HSE predicts that Ba substituting for Ca (next to 8 Ge and 4 Pt) in Ca2PtGe3 in P6/mmm (1 in 8) (remark: doubtful: it includes the strain energy of another functional's geometry) has a substitution energy of 0.40 eV.
mBEEF gives Ge substituting for Si in Ba3Ga3Si2NbO14 in P321 (1 in 4) (remark: doubtful: it includes the strain energy of another functional's geometry) a substitution energy of 3.65 eV.
HSE gives a Sn atom occupying a Sb lattice site in Sr₄Bi₂Sb in I-42d (1 out of 4) a substitution energy of 1.31 eV.
vdW-DF3-opt1 predicts that a Ti atom occupying a Sn lattice site in stannite Cu₂ZnSnS₄ (1 out of 5) has a substitution energy of -2.35 eV.
r²SCAN+rVV10 gives a Fe atom occupying an In lattice site (site 1 of 3) in In₃BAs₂Sb₂ in P1 (1 out of 12) (remark: doubtful: it includes the strain energy of another functional's geometry) a substitution energy of 1.24 eV.
PET-OMat-S (machine-learned potential) predicts that Ba substituting for Cs in Cs2NaCeCl6 in Fm-3m (1 in 8) has a substitution energy of 0.31 eV.
r²SCAN predicts that a W atom occupying a Cd lattice site in wurtzite-stannite Cu₂CdSiS₄ (1 out of 4) has a substitution energy of 4.05 eV.
vdW-DF2 predicts that Bi substituting for Ba (site 2 of 2) in 9R-BaRuO3 in R-3m (1 in 6) (remark: doubtful: it includes the strain energy of another functional's geometry) has a substitution energy of 5.00 eV.
r²SCAN gives Bi substituting for Mo in A15 Mo3Ge in Pm-3n (1 in 24) a substitution energy of 4.57 eV.
r²SCAN predicts that Al substituting for Si in Ge5Si in P31m (1 in 6) (remark: doubtful) has a substitution energy of 0.22 eV.
HSE gives K substituting for Nb in Ca2Nb2O7 in Fd-3m (1 in 8) (remark: doubtful: it includes the strain energy of another functional's geometry) a substitution energy of 13.69 eV.
MACE-MPA-0 (machine-learned potential) gives Mn substituting for Ti in TiPdGe in P31m (1 in 9) a substitution energy of 1.19 eV.
PET-OMat-S (machine-learned potential) predicts that an Au atom occupying a Ni lattice site in CoNi₂Ga₆ in P-3m1 (1 out of 8) has a substitution energy of 0.22 eV.
r²SCAN+rVV10 predicts that a Zr atom occupying a Sc lattice site (site 3 of 3) in Sc₃InAl₃N₇ in Cm (1 out of 9) has a substitution energy of 1.40 eV.
r²SCAN+SOC gives a Nb atom occupying a Sc lattice site in CaScPt₂Ga₂ in P-3m1 (1 out of 6) (remark: doubtful: it includes the strain energy of another functional's geometry) a substitution energy of 1.65 eV.
WC predicts that a Bi atom occupying a S lattice site (site 2 of 3) in Mg₂Cd₃S₃Te₂ in Cm (1 out of 9) (remark: doubtful: it includes the strain energy of another functional's geometry) has a substitution energy of 2.49 eV.
LDA gives O substituting for N (next to 3 In, 1 Sc and 2 Y) in YScInN3 in P2/m (1 in 12) (remark: doubtful: it includes the strain energy of another functional's geometry) a substitution energy of -2.59 eV.
r²SCAN+rVV10 gives Hg substituting for Cd (site 4 of 7) in Cd7SSe2Te4 in Cm (1 in 14) a substitution energy of 1.01 eV.
LDA gives a Pb atom occupying a Na lattice site (7-fold site) in Na₂PdS₂ in Cmc2₁ (1 out of 12) (remark: doubtful: it includes the strain energy of another functional's geometry) a substitution energy of 1.88 eV.
LDA predicts that a Sr atom occupying a Na lattice site in NaCrF₆ in Fm-3m (1 out of 4) (remark: doubtful: it includes the strain energy of another functional's geometry) has a substitution energy of -4.69 eV.
GGA-PBEsol gives a vanadium atom occupying a Si lattice site (site 1 of 2) in beta-B₃Si (1 out of 8) a substitution energy of 2.90 eV.
GGA-PBEsol predicts that a Bi atom occupying a Ga lattice site (site 1 of 3) in FeGa in R-3m (1 out of 13) has a substitution energy of 2.63 eV.
SG4 predicts that a La atom occupying a Ba lattice site in BaSbAs in P2₁/m (1 out of 8) (remark: doubtful: it includes the strain energy of another functional's geometry) has a substitution energy of -0.56 eV.
LDA gives S substituting for O (site 4 of 7) in Na2ZrGe2O7 in P-1 (1 in 14) (remark: doubtful: it includes the strain energy of another functional's geometry) a substitution energy of 2.90 eV.
HSE gives a Bi atom occupying a Sb lattice site (next to 2 Y and 4 Zr) in Y₂ZrSb₃ in I4/mmm (1 out of 15) a substitution energy of 0.48 eV.
r²SCAN predicts that Co substituting for Ir in Mg4IrZn in I4/mcm (1 in 8) has a substitution energy of 1.99 eV.
r²SCAN+SOC gives a Sn atom occupying an Al lattice site in Ag₂ZnAlTe₄ in I-4 (1 out of 4) (remark: doubtful: it includes the strain energy of another functional's geometry) a substitution energy of 0.46 eV.
r²SCAN predicts that an As atom occupying a Sn lattice site (site 2 of 2) in ScRu₄Sn₃ in I4/mmm (1 out of 12) (remark: doubtful) has a substitution energy of 0.49 eV.
r²SCAN+rVV10+SOC gives a Li atom occupying a Zn lattice site in ScZr₂Rh₄Zn in R-3m (1 out of 4) (remark: doubtful: it includes the strain energy of another functional's geometry) a substitution energy of 0.41 eV.
GGA-PBEsol gives Pb substituting for Mg in MgLaYAg in P4mm (1 in 8) a substitution energy of -1.17 eV.
r²SCAN gives a vanadium atom occupying a Ti lattice site (next to 4 Co, 4 Ru and 6 Ti) in Ti₃RuCoCu in P4mm (1 out of 12) (remark: doubtful: it includes the strain energy of another functional's geometry) a substitution energy of -0.09 eV.
LDA gives a Pd atom occupying a Rh lattice site (next to 1 Co and 6 La) in La₆Rh₂CoPt in R3 (1 out of 8) (remark: doubtful: it includes the strain energy of another functional's geometry) a substitution energy of 0.14 eV.